When Ru2Co in C2/c is calculated with LDA, the mean distance from the Co site to its 12 nearest neighbours is 2.566 Å. When Pd3Co in C2/c is calculated with r2SCAN, the mean distance from the Co site to its 12 nearest neighbours is 2.716 Å. When CoAgCu4 in Pm is calculated with PBEsol, the mean distance from the Co site to its 12 nearest neighbours is 2.559 Å.